Formula, Case, Functional, Remark, Impurity segregation energy with respect to a substitutional lattice site in bulk IrAl (negative if bound) [eV]
Sn substituting for Ir at the Σ5 (310)[001] symmetric tilt grain boundary in CsCl-type IrAl, "substituting for Ir 1.3 Å from the boundary plane, one solute atom per 0.85 nm²", DFT (r2SCAN), not checked against measurements, -2.91